DFT results

transition-state theory on optB88-vdW//r²SCAN+rVV10 (no better than guessing on published processes) predicts that the initial uptake of Si3H8 with no inhibitor on clean Ge(100)-p(2×2) with buckled dimers vs. amorphous SiO2 with 4.1 OH/nm² (precursor partial pressure 10 Pa) (remark: r2SCAN+rVV10 missed its lab check on sticking probabilities; first steps on ideal surfaces, not a film's selectivity; one patch of a glass that a learned potential made; the slab has a lower form; this approach missed its lab check on selectivity) has a base-10 logarithm of the relative uptake rate on bare germanium versus SiO2 at 400 °C of 5.7.